Calculated properties

We ran DFT-PBE on delafossite InCuO2 (R-3m) and found that its bulk modulus B is 120 GPa.